DFT results

| compound | case | functional | remark | solute binding energy relative to a substitutional site in bulk Ir, negative if bound [eV] |
|---|---|---|---|---|
| Ge solute at the Σ3 (112)[1-10] STGB in fcc Ir | Ir substitutional site, 3.7 Å off the boundary plane, 1 solute/0.72 nm² | r²SCAN | this method missed its lab check | -0.15 |